Calculated properties

| crystal | case | functional | remark | O 1s core-level shift from the substrate line (final-state part only) [eV] |
|---|---|---|---|---|
| (0001)-oriented wurtzite-phase ZnO, surface-hydroxylated to 5.6 bridging OH groups/nm² | O atom (bonded to H and C, and to Zn of the surface; donating an H bond to O) of intact adsorbed MeOH, adsorption density 0.92 nm⁻² | r²SCAN ΔSCF on r²SCAN+rVV10 geometries | the slab has an unscreened polarization field; a bond of the surface opens | 1.50 |